ωB97M-V/SMD//B3LYP-D4 with no outer waters gives [WO₂(HPO₄)(OH)₂(H₂O)]²⁻ in aqueous solution (distorted octahedral, singlet, ligand bound by 1 phosphoryl O, protonated at phosphoryl O; ligand, in any protonation state: phosphate) a Wiberg bond order from W to the ligand's phosphoryl O of 0.41, a W–O(oxo) WBI of 1.61, a min. W–O(hydroxo) Wiberg bond order (WBO) of 0.65, a maximum W–OH Wiberg bond index of 0.71 and a W–OH2 Wiberg bond index of 0.20.